First-principles data

trigonal BaMgAg₂V₂O₈ [P-3] (uniaxial strain ∥ [0001]: +1.6%) was studied in HSE06, where its calculated E_g equals 4.34 eV.

monoclinic C₂H₆Zn [P2₁/c] (2 GPa) was studied in B3LYP, where its calculated E_g equals 5.94 eV.

orthorhombic BeZnSnGeP₄ [Aem2] was studied in HSE06, where its calculated E_g equals 1.22 eV.

Tl2SnF2Cl4 [C2/m] was studied in rev-vdW-DF2, where its calculated E_g equals 2.68 eV.